{"compound": "amorphous InGaZnO4 (a-InGaZnO4)", "system": "H atom (neighbours Zn at 1.63 Å (which has 3 O), Zn at 1.68 Å (4 O); nearest O at 2.54 and 2.59 Å) at interstitial H (charge -1; as H on metal; nearest metals Zn at 1.6 Å, Zn at 1.7 Å, In at 3.2 Å, In at 3.2 Å and Ga at 3.3 Å)", "method": "LAK on r2SCAN geometries", "remark": "such values missed their lab check, which had only other elements; a learned potential made the glass; usually not the lowest form at this charge", "quadrupole coupling C_Q of ²H [MHz]": 0.073, "field-gradient asymmetry η": 0.33}